DFT results

bare amorphous Al2O3, surface Al atom (bonded to 5 O; 3.0 Å below the adsorbate-free surface's top heavy atom) beside reacted InMe3 (split into C2H6In (on O) and CH3 (on Al)), coverage 0.90 per nm²; r2SCAN+rVV10 (remark: one small patch, and a learned potential made the glass; other products may be lower); shortest Al–O bond length 1.77 angstrom; largest bonded Al–O distance 2.10 angstrom